[PET-OMat-S (machine-learned potential)] Ca2MgPdCd [Imm2]: wavenumber of the lowest-lying optical phonon at the Brillouin zone centre (negative if imaginary) = 63.75 cm-1
[LDA] CdCl2-type NiCl2 [R-3m], +2% biaxial strain in the (0001) plane: wavenumber of the lowest-lying optical phonon at the Brillouin zone centre (negative if imaginary) = 183.6 cm-1
[PBEsol] SrRu2As2 [I4/mmm], -2% uniaxial strain along [100]: wavenumber of the lowest-lying optical phonon at the Brillouin zone centre (negative if imaginary) = 101.4 cm-1
[PET-OMat-S (machine-learned potential)] YInB2N4 [Cm]: wavenumber of the lowest-lying optical phonon at the Brillouin zone centre (negative if imaginary) = 84.09 cm-1
[PBEsol] Li2CdPb [Fm-3m]: wavenumber of the lowest-lying optical phonon at the Brillouin zone centre (negative if imaginary) = 73.72 cm-1
[rVV10] ordered Sn0.25Si0.25Ge0.5 [P3m1]: wavenumber of the lowest-lying optical phonon at the Brillouin zone centre (negative if imaginary) = 46.21 cm-1
[PET-MAD-S 1.6 (machine-learned potential)] magnesite (MgCO3) [R-3c], +2% biaxial strain in the (0001) plane: wavenumber of the lowest-lying optical phonon at the Brillouin zone centre (negative if imaginary) = 206.4 cm-1
[PET-OMAD-S (machine-learned potential)] Hg3S2Te [P3m1]: wavenumber of the lowest-lying optical phonon at the Brillouin zone centre (negative if imaginary) = 16.28 cm-1